Computed values

1T-HfSe2 [P-3m1], -1% uniaxial strain along [11-20] by r2SCAN+rVV10 => calculated E<sub>g</sub> 0.69 eV [observed: unstrained HfSe2 (P-3m1): band gap 1.1 eV]
Cd<sub>3</sub>Hg<sub>2</sub>Se<sub>5</sub> [R3m], biaxially strained by +0.5% in the (10-10) plane by CAM-B3LYP+SOC => calculated E<sub>g</sub> 2.73 eV
YTi<sub>2</sub>N<sub>3</sub> [P-3m1] by HSE06 => calculated E<sub>g</sub> 0.00 eV
V<sub>3</sub>W [P4/mmm] by WC => calculated E<sub>g</sub> 0.00 eV